First-principles data

Q: What does DFT-r2SCAN give for Mg5Er2Sr (space group P4/mmm) (remark: 4f moments left out; the magnetic order is undecided)?
A: The net spin moment is 0.09 Bohr magnetons per atom.

Q: What does r2SCAN+rVV10 give for K3PO2S2 (space group Cmc21)?
A: The net spin moment is 0.00 Bohr magnetons per atom.

Q: What does DFT-r2SCAN give for LiDyTi2O6 (space group Pmc21) (remark: 4f moments left out)?
A: The net spin moment is 0.00 Bohr magnetons per atom.

Task: estimate the DFT-r2SCAN result for Rh6CaP4 (space group P-6m2).
Answer: net spin moment 0.00 Bohr magnetons per atom

Task: estimate the DFT-r2SCAN result for Ca3Se2O6Cl2 (space group C2/m).
Answer: net spin moment 0.00 Bohr magnetons per atom

Task: estimate the r2SCAN+rVV10 result for PbAgCs2Br2Cl4 (space group I4/mmm).
Answer: net spin moment 0.00 Bohr magnetons per atom

Task: estimate the r2SCAN+rVV10 result for InLiI2 (space group R-3m).
Answer: net spin moment 0.00 Bohr magnetons per atom

Q: What does r2SCAN+rVV10 give for AgLa3SiSe7 (space group P63)?
A: The net spin moment is 0.00 Bohr magnetons per atom.